First-principles data

| formula | space group | functional | stiffness matrix element C11 [GPa] | stiffness matrix element C12 [GPa] | stiffness matrix element C13 [GPa] | stiffness matrix element C33 [GPa] | stiffness matrix element C44 [GPa] |
|---|---|---|---|---|---|---|---|
| Zn | P63/mmc | r²SCAN | 212 | 54.9 | 55.1 | 50.0 | 31.6 |